{"formula": "Co at the coincidence interface of Ir(111) with N-terminated wurtzite AlN(000-1)", "case": "substituting on the most compressed Ir site, one solute atom per 0.77 nm², matched at 4:3 surface cells, rotated by 30°, AlN strained by 1% and 1%", "xc": "DFT-r2SCAN", "remark": "not checked against measurements; an idealized interface, with no sites tried inside the AlN", "ΔE_seg (bulk Ir substitutional reference, negative = exothermic segregation) [eV]": 0.31}
{"formula": "Zn at the Ir(111)‖3C-SiC(111) coincidence interface, SiC being Si-terminated", "case": "area per solute 0.77 nm², supercell with 4:3 surface cells, rotation angle 30°, in-plane strains in SiC of 1.9% and 1.9%", "xc": "RPBE", "remark": "not checked against measurements; an idealized interface, with no sites tried inside the SiC", "impurity segregation energy from substitutional solution in bulk iridium, energetically most favourable site (negative if bound) [eV]": -0.48}
{"formula": "interfacial Sn in the Ir(111)/SiO2(0001) coincidence interface (crystalline SiO2, α-quartz structure, O-terminated)", "case": "most open Ir site substituted (one solute per 0.83 nm²), 13:4 commensurate cells, misorientation 13.9°, SiO2 strains -0.4% and -0.4%", "xc": "DFT-r2SCAN", "remark": "not checked against measurements; an idealized interface, with no sites tried inside the SiO2; the partner has distorted", "ΔE_seg (bulk Ir substitutional reference, negative = exothermic segregation) [eV]": -1.89}
{"formula": "Mg solute at the Σ5(310)[001] STGB in fcc Ir", "case": "A = 0.94 nm² per solute", "xc": "DFT-r2SCAN", "remark": "this method missed its lab check", "impurity segregation energy from substitutional solution in bulk iridium, energetically most favourable site (negative if bound) [eV]": -0.62}